crystal & space group & case & method & remark & result \\
\hline
TiPtSe$_4$ & - & Ta on the Ti site in a sheet, 1-in-6 replacement & r2SCAN+SOC & doubtful: it includes the strain energy of another functional's geometry & energy of substitution 1.41 eV \\
A15 Cr3Rh & Pm-3n & Cu substituting for Rh, 1 in 8 & hybrid DFT (HSE06) & - & energy of substitution 0.53 eV \\
Pt$_2$NiAl$_3$ & R3m, no. 160 & - & vdW-DF-cx & - & near-Fermi-level density of states (DOS, window half-width ≈ 0.4 eV) 0.504 states/eV per atom \\
IrCuAl & I4mm, no. 107 & - & DFT (r2SCAN) & - & near-Fermi-level density of states (DOS, window half-width ≈ 0.4 eV) 0.320 states/eV per atom \\
Co$_3$CuAl$_4$ & P4/mmm, no. 123 & (110) face, 4.0 Å thick film & DFT (LDA) & - & electron work function 4.86 eV \\
spinel HgIn$_2$S$_4$ & - & neutral S vacancy, 28-atom simulation cell, with respect to the elemental phases & DFT (PBEsol) & - & formation energy 1.57 eV \\
V$_8$Cr & I4/mmm, no. 139 & (100) face, 4.4 Å thick film & hybrid DFT (HSE06) & - & calculated bandgap energy 0.00 eV \\
La$_3$Pd & Cmcm, no. 63 & neutral La vacancy (15-fold site), 24-atom supercell, Pd-rich conditions & PET-MAD-S 1.6 (machine-learned potential) & - & formation energy 1.32 eV \\